According to r2SCAN meta-GGA, Sn1 Zr3 in Pm-3m, cubic has a first-neighbor distance r(Zr–Sn) of 3.16 Å and a first-neighbor distance r(Zr–Zr) of 3.16 Å.